{"compound": "near-interfacial V_Si center in a SiO2-on-Si(111) stack", "system": "depth 7.8 Å in Si (interface 2), site coordinated by 4 Si", "method": "DFT (r2SCAN)", "remark": "one site in one model; one charge is only metastable; the same calculation in HSE06 missed its lab check", "+2/+1 CTL with respect to the VBM of Si [eV]": -0.28}
{"compound": "interstitial H near the Si(001)/HfSiO4 interface", "system": "0.6 Å into the Si from interface 1, the upper (001) face of Si against HfSiO4, bonded to 1 O at charge +1, bonded to 2 Hf at charge -1", "method": "TASK", "remark": "one site in one model; its depth differs with its charge; the same calculation in HSE06 missed its lab check", "+1/-1 CTL with respect to the VBM of Si [eV]": 0.68}